Simulation summary

Q: What does PBE+D3 give for cadmium replacing aluminum (Cd_Al) (next to 12 Al) in ZnAl₂ intermetallic (space group P3̄m1) (1 in 16) (remark: doubtful: it includes the strain energy of another functional's geometry)?
A: The energy of substitution is 0.49 eV.

Task: estimate the LAK result for neutral carbon in an interstitial position (Cᵢ) in AgPb intermetallic (space group Pm3̄m) (32-atom cell).
Answer: mean density of states in a window of roughly ±0.4 eV centred on EF 0.387 states/eV per atom

Q: What does PBE give for oxygen replacing nitrogen (O_N) in anti-NiAs-type NbN (1 in 18)?
A: The mean density of states in a window of roughly ±0.4 eV centred on EF is 0.189 states/eV per atom.

Task: estimate the SevenNet-l3i5 (machine-learned potential) result for indium replacing germanium (In_Ge) in Pt₂GeSi (space group Pmc2₁) (1 in 8).
Answer: energy of substitution 0.21 eV

Task: estimate the rVV10 result for PbSnSe₂Te (space group R3m).
Answer: heat of formation -0.28 eV per atom

Task: estimate the vdW-DF-C09 result for ZrTa₄C₅ (zirconium tantalum carbide) (space group R3̄m).
Answer: mean density of states in a window of roughly ±0.4 eV centred on EF 0.289 states/eV per atom

Task: estimate the EAM (force field) result for NiPt3Pd2Au2 (space group Fmm2).
Answer: bulk modulus K 216 GPa

Q: What does PBEsol give for tin replacing molybdenum (Sn_Mo) in WMoN₂ (tungsten molybdenum nitride) (space group Pmm2) (1 in 8)?
A: The mean density of states in a window of roughly ±0.4 eV centred on EF is 0.520 states/eV per atom.